Simulation summary

With PBE, we obtain for AlInO3 in R3c a me* of 0.27 m_e. Calculations on Na2Se3 in Cmc21 with r2SCAN (remark: doubtful) yield a me* of 0.41 m_e. With PBE, we obtain for Ga3InAl2AsN5 in P3 a me* of 0.17 m_e. With PBE, we obtain for Al6As5P in P31m (remark: doubtful) a me* of 0.19 m_e. With r²SCAN+rVV10, we obtain for ordered BiSbS1.5Te1.25Se0.25 in Pm a me* of 0.34 m_e. Calculations on rhombohedral Bi2Te3 in R-3m with r²SCAN+D3(BJ) yield a me* of 0.12 m_e. As measured, it has an electron mass of 0.58 m_e (tetradymite, density-of-states). With PBEsol, we obtain for ScAl3O6 in R3 a me* of 2.44 m_e. Calculations on In6Te2Se3S in Cm with PBE+D3(BJ) yield a me* of 0.08 m_e. Calculations on Ba2RbPCl2 in P-6m2 with r2SCAN yield a me* of 0.42 m_e. Calculations on Pb6S5Se in P2/m with PBEsol (remark: doubtful) yield a me* of 0.14 m_e. With PBEsol, we obtain for ordered Ta0.25Nb0.75NO in Cm (remark: doubtful) a me* of 0.88 m_e. Calculations on zinc-blende InP with LDA yield a me* of 0.04 m_e. Experimentally, it has an electron mass of 0.08 m_e (zincblende, 298 K).